Calculated properties

When Sr2HfSnO6 (I4/m) is calculated with DFT-r2SCAN, the calculated minimum direct energy gap is 4.580 eV. When BaSrTi2O6 (Fm-3m) (under biaxial strain of -2% in the (111) plane) is calculated with rigid-ion Morse (force field), the mean atomic volume is 12.1 Å³/atom.